Simulation summary

When monoclinic C₁₀H₁₂F₂O₂S (P2₁, #4) is calculated with r²SCAN+rVV10, the bulk modulus is 13 GPa. When triclinic Bi₆ZnO₂₀As₄ (P1, #1) is calculated with hybrid DFT (HSE06), the calculated bandgap is 4.67 eV.